ordered HfS0.5SeTe0.5 (Pm) by PBE+D3(BJ) → volume 25.1 Å³ per atom
ordered Hg0.5Zn0.5Se0.5Te0.5 (P3m1), antimony-for-tellurium substitution (Sb_Te), 1/9 substitution by DFT (PBEsol) (remark: doubtful) → net spin moment of the cell 0.130 μB, largest spin moment on one atom 0.016 μB
NbS2Se2W (Cm), atomically thin sheet, 4-layer stack by PBE+D3(BJ) → density of states within about 0.2 eV of the Fermi level 0.531 states/eV per atom
HfSSe5Sn2 (Cm) by HSE06@PBE → calculated band gap 0.79 eV
AsIn3P2 (I-4m2), (100) face, 4.3 Å thin film by DFT (PBE) → mean distance to the nearest neighbour 2.532 Å, shortest distance between two atoms 2.505 Å
tin(IV) oxide (SnO2) (P-3m1), atomically thin sheet, 3-layer stack by SevenNet-l3i5+D3(BJ) (machine-learned potential) → cleavage energy 0.34 J/m²
CuTlSe2 (I-42d), (110) surface, 8.3 Å film by PBE+D3(BJ) → calculated smallest direct gap 0.200 eV
germanium disulphide (GeS2) (P3_221), (10-11) face, 8.0 Å thin film by DFT (PBE) → electron affinity 5.39 eV